DFT results

r2SCAN on HSE06 geometries run on h-BN (space group P63/mmc), Mg on B's site next to N on B's site, at the measured lattice, charge +2, spin 1/2, about C1 symmetry, nucleus: B with 3 N at 1.43 to 1.44 Å, 1.43 Å from the atom with the most spin finished: nuclear quadrupole coupling constant of ¹¹B = 3.77 MHz, ∫(ρ↑ − ρ↓) dV over the atom's Voronoi cell = -0.006 electrons